DFT results

With r²SCAN, we obtain for Na3SnCl7 (Cm) a high-frequency dielectric constant of 2.46.

Calculations on BaWNF5 (Cm) with HSE yield a high-frequency dielectric constant of 2.54, a lowest optical phonon frequency ω_opt(Γ) of 38 cm^-1 and a max. Gamma-point phonon frequency (incl. LO/TO splitting) of 1155 cm^-1.

With r²SCAN, we obtain for LaYTi2O5S2 (I4mm) a high-frequency dielectric constant of 6.20, a lowest optical phonon frequency ω_opt(Γ) of 66 cm^-1 and a max. Gamma-point phonon frequency (incl. LO/TO splitting) of 1025 cm^-1.

With r²SCAN, we obtain for InSi2P (P2_1) a high-frequency dielectric constant of 12.26.

Calculations on ZnSi2O5 (Pnnm) with r²SCAN yield a high-frequency dielectric constant of 2.94, a lowest optical phonon frequency ω_opt(Γ) of -146 cm^-1 and a max. Gamma-point phonon frequency (incl. LO/TO splitting) of 1229 cm^-1.

Calculations on TiS2 (P63/mmc) with HSE06+D3 yield a high-frequency dielectric constant of 9.39, a lowest optical phonon frequency ω_opt(Γ) of 36 cm^-1 and a max. Gamma-point phonon frequency (incl. LO/TO splitting) of 442 cm^-1. Measurements on TiS2 (P-3m1) find an electronic permittivity of 13.7 (in the basal plane, infrared reflectivity).

Calculations on TiV2O7 (Cmmm) with r²SCAN+U yield a high-frequency dielectric constant of 4.93, a min. optical phonon freq. of -181 cm^-1, a max. Gamma-point phonon frequency (incl. LO/TO splitting) of 1042 cm^-1, a greatest of the three principal refractive indices of 2.41 and a largest principal value of Z*(Ti) of 10.60 e.

With HSE06, on the structure from r²SCAN+rVV10, we obtain for BeFeF4 (Cmcm) a high-frequency dielectric constant of 2.08.

Calculations on ZnAlON (P41212) with r²SCANh yield a high-frequency dielectric constant of 4.52, a lowest optical phonon frequency ω_opt(Γ) of 104 cm^-1 and a max. Gamma-point phonon frequency (incl. LO/TO splitting) of 791 cm^-1.

Calculations on cupric molybdate (CuMoO4) (Cm) with HSE06, on the structure from r²SCAN yield a high-frequency dielectric constant of 3.91.

Calculations on MgAl2Te4 (I-4) with HSEsol yield a high-frequency dielectric constant of 6.37, a lowest optical phonon frequency ω_opt(Γ) of 59 cm^-1 and a max. Gamma-point phonon frequency (incl. LO/TO splitting) of 351 cm^-1.

Calculations on Cs3As4OCl6F7 (P1) with HSE yield a high-frequency dielectric constant of 2.27, a lowest optical phonon frequency ω_opt(Γ) of 19 cm^-1 and a max. Gamma-point phonon frequency (incl. LO/TO splitting) of 812 cm^-1.

Calculations on Zn3Zr2TiN6 (P31m) with r²SCANh yield a high-frequency dielectric constant of 7.89, a lowest optical phonon frequency ω_opt(Γ) of 101 cm^-1 and a max. Gamma-point phonon frequency (incl. LO/TO splitting) of 750 cm^-1.

With r²SCAN, we obtain for LiCaAsO4 (P31c) a high-frequency dielectric constant of 2.88, a lowest optical phonon frequency ω_opt(Γ) of 61 cm^-1, a max. Gamma-point phonon frequency (incl. LO/TO splitting) of 919 cm^-1 and a mean polar phonon frequency of 115 cm^-1.

With r²SCANh, we obtain for MgGa(CN2)2(OH) (P1) a high-frequency dielectric constant of 3.37, a lowest optical phonon frequency ω_opt(Γ) of 133 cm^-1 and a max. Gamma-point phonon frequency (incl. LO/TO splitting) of 3781 cm^-1.

With r²SCAN, we obtain for SrLa2Si2O8 (R-3m) a high-frequency dielectric constant of 3.78.

Calculations on Cu2Hg3Ga2S2Cl6 (P-1) with HSEsol yield a high-frequency dielectric constant of 3.76, a lowest optical phonon frequency ω_opt(Γ) of 18 cm^-1 and a max. Gamma-point phonon frequency (incl. LO/TO splitting) of 428 cm^-1.

With r²SCAN, we obtain for WO2(SeO3) (P2_1/c) a high-frequency dielectric constant of 4.33.

With r²SCAN, we obtain for La2O2(O2) (P-1) a high-frequency dielectric constant of 3.64.

With r²SCAN, we obtain for sodium orthophosphate (Na3PO4) (Pmn2_1) a high-frequency dielectric constant of 2.17, a lowest optical phonon frequency ω_opt(Γ) of 80 cm^-1, a max. Gamma-point phonon frequency (incl. LO/TO splitting) of 1095 cm^-1 and a mean polar phonon frequency of 263 cm^-1.

With r²SCAN, we obtain for TiGeF6 (Cc) a high-frequency dielectric constant of 2.59, a lowest optical phonon frequency ω_opt(Γ) of 19 cm^-1, a max. Gamma-point phonon frequency (incl. LO/TO splitting) of 759 cm^-1 and a mean polar phonon frequency of 59 cm^-1.

With r²SCANh, we obtain for NaNbO2 (P6_3/mmc) a high-frequency dielectric constant of 7.59, a lowest optical phonon frequency ω_opt(Γ) of 80 cm^-1 and a max. Gamma-point phonon frequency (incl. LO/TO splitting) of 719 cm^-1.

Calculations on SnBrF (Pna2_1) with r²SCAN yield a high-frequency dielectric constant of 4.02, a lowest optical phonon frequency ω_opt(Γ) of 22 cm^-1, a max. Gamma-point phonon frequency (incl. LO/TO splitting) of 388 cm^-1 and a mean polar phonon frequency of 59 cm^-1.

Calculations on lutetium tungstate (Lu2W3O12) (C2/c) with r²SCANh yield a high-frequency dielectric constant of 3.85, a lowest optical phonon frequency ω_opt(Γ) of 43 cm^-1 and a max. Gamma-point phonon frequency (incl. LO/TO splitting) of 991 cm^-1.